Computed values

Calculations on Al-site Ca in alpha-aluminium oxide (in its lowest form at each charge) with HSE06 (remark: the supercell may bias an open shell's anisotropy; not checked against measurements) yield a lowest principal value of the elastic dipole tensor for q = +1, E$_{F}$ = E$_{VBM}$ (positive = expansive) of 16.3 eV, an intermediate principal value of the elastic dipole tensor (positive = expansive) for charge state +1, Fermi level at the VBM of 21.7 eV and a highest principal component of the elastic dipole tensor, P$_{max}$ (charge state +1, Fermi level at the valence band maximum, positive for expansion of the host) of 27.1 eV.